Computed values

Crystal, Space group, Theory, Remark, Maximum local magnetic moment [μ_B], Saturation magnetization [T], Absolute value of the spin polarization at EF [%], min(E_non-FM) − EFM [meV per magnetic atom]
As2EuTh2, R-3m, r2SCAN meta-GGA, the magnetic order is undecided, 6.73, 0.00, 0.0, -2